formula	space group	method	shear modulus [GPa]	Young's modulus [GPa]
Li₃Ag₅Cd₈In₈S₂₄	P2, no. 3	DFT (r2SCAN)	16	43
CaO3	Aea2	r2SCAN+rVV10	30	80
HfRe	Fd-3m, no. 227	DFT (PBEsol)	89	237
Sr₃AlO₄F	I4/mcm, no. 140	DFT (r2SCAN)	61	153
Hf₅ZrN₅	C2/m, no. 12	DFT (r2SCAN)	142	358
BaCa₇N₄	P2₁/m, no. 11	DFT-LDA	23	59
AgGeTeO₆	C2, no. 5	DFT (r2SCAN)	47	125
CoFeV₅N₇	P3m1, no. 156	DFT (r2SCAN)	211	509
Mn₂Rh₃Sb	P-3m1, no. 164	DFT (r2SCAN)	83	216
GdPaO₄	Pmmn, no. 59	DFT (r2SCAN)	87	228
BeSO₄	R-3, no. 148	r2SCAN+rVV10	22	52
Y₂NiSn₆	Cmmm, no. 65	DFT (r2SCAN)	43	107
Ba₄Sb₂Te	I-42d, no. 122	r2SCAN+rVV10	19	48
Be₄Al₆O₁₂S	I-43m, no. 217	DFT (r2SCAN)	63	163
NiCu2Al3	R3m	DFT (r2SCAN)	55	144
KSiF₅	R3m, no. 160	DFT (r2SCAN)	4	10